InSn (space group Pm-3m, cubic); LDA (remark: doubtful); mean density of states in a window of roughly ±0.4 eV centred on E_F: 0.416 states/eV per atom
ScAgGe (space group P31m), neutral Ag-on-Ge antisite (next to 3 Ag and 6 Sc), 27-atom cell; r2SCAN; mean density of states in a window of roughly ±0.4 eV centred on E_F: 0.373 states/eV per atom
TiNbO4 (space group Pc, monoclinic); optB88-vdW; mean density of states in a window of roughly ±0.4 eV centred on E_F: 0.514 states/eV per atom
TaMoS3Se (space group P3m1, trigonal), substitutional arsenic impurity at the sulfur site (AsS) (site 3 of 3), 1 of 12 replaced; vdW-DF2; mean density of states in a window of roughly ±0.4 eV centred on E_F: 0.384 states/eV per atom
PdNiSi4 (space group R-3m), neutral Ni-on-Si antisite (10-fold site), 24-atom cell; PBE; mean density of states in a window of roughly ±0.4 eV centred on E_F: 0.303 states/eV per atom
TiMoTe4, substitutional bismuth impurity at the titanium site (BiTi) in a sheet, with 25% bismuth; r2SCAN; mean density of states in a window of roughly ±0.4 eV centred on E_F: 0.539 states/eV per atom
rock-salt lanthanum monotelluride; r2SCAN; mean density of states in a window of roughly ±0.4 eV centred on E_F: 0.672 states/eV per atom
ordered Ge0.75Sn0.25 (space group P-4m2, tetragonal); LDA (VWN); mean density of states in a window of roughly ±0.4 eV centred on E_F: 0.090 states/eV per atom
Ni4CuAuIn6 (space group Immm, orthorhombic); LDA (remark: doubtful: the average over energy may be far from the value at the Fermi level itself, and can even change the other way); mean density of states in a window of roughly ±0.4 eV centred on E_F: 0.482 states/eV per atom
bcc Sn (space group Im-3m); PBE (remark: doubtful); mean density of states in a window of roughly ±0.4 eV centred on E_F: 0.561 states/eV per atom
PdAuSn8 (space group C222, orthorhombic); TPSS; mean density of states in a window of roughly ±0.4 eV centred on E_F: 0.449 states/eV per atom
ZnPb (space group Pm-3m), Cd substituting for Zn, 1 in 16; r2SCAN; mean density of states in a window of roughly ±0.4 eV centred on E_F: 0.439 states/eV per atom
In (space group Fm-3m); PBE+D4; mean density of states in a window of roughly ±0.4 eV centred on E_F: 0.439 states/eV per atom
Hf4SiCN2 (space group C2/m, monoclinic), neutral silicon-on-nitrogen antisite (SiN), periodic cell with 24 atoms; revPBE; mean density of states in a window of roughly ±0.4 eV centred on E_F: 0.346 states/eV per atom
CdCuSe2 (space group R3m, rhombohedral); PBE+SOC; mean density of states in a window of roughly ±0.4 eV centred on E_F: 0.554 states/eV per atom
SnCuO2 (space group P4mm), Sb substituting for Cu, 1 in 8; r2SCAN; mean density of states in a window of roughly ±0.4 eV centred on E_F: 0.227 states/eV per atom
TiMo3N2 (space group Imm2, orthorhombic), substitutional indium impurity at the molybdenum site (InMo) (site 3 of 3), with 16.7% indium; PBE; mean density of states in a window of roughly ±0.4 eV centred on E_F: 0.579 states/eV per atom
MnRu3 (space group P63/mmc, hexagonal); PBEsol; mean density of states in a window of roughly ±0.4 eV centred on E_F: 0.917 states/eV per atom
ordered Ta0.5Nb0.5Al3 (space group C2/m, monoclinic); LDA; mean density of states in a window of roughly ±0.4 eV centred on E_F: 0.166 states/eV per atom
ZrMoS3Te (space group P3m1, trigonal), neutral sulfur monovacancy (VS) (site 1 of 6), periodic cell with 36 atoms; LDA (remark: doubtful: the average over energy may be far from the value at the Fermi level itself, and can even change the other way); mean density of states in a window of roughly ±0.4 eV centred on E_F: 0.245 states/eV per atom
HfPtTe4 (space group C2/m); LDA; mean density of states in a window of roughly ±0.4 eV centred on E_F: 0.457 states/eV per atom
KIr4O8 (space group I4/m), neutral O vacancy (site 2 of 2), 26-atom cell; PBE; mean density of states in a window of roughly ±0.4 eV centred on E_F: 0.528 states/eV per atom
Remeika phase La3Co4Sn13, neutral tin-on-cobalt antisite (SnCo), periodic cell with 40 atoms; PBE; mean density of states in a window of roughly ±0.4 eV centred on E_F: 0.446 states/eV per atom
ordered IrSi0.25Ge0.75 (space group R3, rhombohedral), substitutional aluminum impurity at the silicon site (AlSi), 1 of 4 replaced; r2SCAN (remark: doubtful); mean density of states in a window of roughly ±0.4 eV centred on E_F: 0.230 states/eV per atom